First-principles data

the study of a defect in HSE06 (on r2SCAN's structures) gives magnesium incorporated on the lithium sublattice (MgLi) in Li₂Sc₂B₂TeO₁₀ [P2₁/c] a dopant donor ionisation energy from the conduction-band edge calculated with HSE06 of 1.54 eV, a HSE06 acceptor ionisation energy of the defect, measured from the top of the valence band of 3.78 eV and a depth of the deepest CTL from the closest band edge (HSE06 hybrid functional) of 1.54 eV.
the study of a defect in HSE06 (on r2SCAN+rVV10's structures) predicts that O on N's site in La2(CN2)3 [C2/c] has a dopant donor ionisation energy from the conduction-band edge calculated with HSE06 of 0.79 eV, a HSE06 acceptor ionisation energy of the defect, measured from the top of the valence band of 3.17 eV and a depth of the deepest CTL from the closest band edge (HSE06 hybrid functional) of 0.79 eV.